According to r²SCAN, hexagonal ThRhSn in No. 189 has a density of states at the Fermi level with spin-orbit coupling of 0.23 per eV per atom.

According to r²SCAN, tetragonal Hf2WGa2 in No. 127 has a density of states at the Fermi level with spin-orbit coupling of 0.49 per eV per atom.

According to r²SCAN, hexagonal Ti3NiIr2Ga3 in No. 189 has a density of states at the Fermi level with spin-orbit coupling of 0.18 per eV per atom.

According to r²SCAN, tetragonal Zn2Ga2Sn in No. 139 has a density of states at the Fermi level with spin-orbit coupling of 0.36 per eV per atom.

At the r²SCAN level, BaPt2GeSi in P4/nmm shows a density of states at the Fermi level with spin-orbit coupling of 0.47 per eV per atom.

At the r²SCAN level, orthorhombic Au6Zn5 in No. 71 shows a density of states at the Fermi level with spin-orbit coupling of 0.28 per eV per atom.

According to r²SCAN, orthorhombic Hf2TiC2 in No. 59 has a density of states at the Fermi level with spin-orbit coupling of 0.39 per eV per atom and a cohesive energy with SOC of 7.21 eV per atom.

According to r²SCAN, Ba2InSn8 in P-1 has a density of states at the Fermi level with spin-orbit coupling of 0.34 per eV per atom.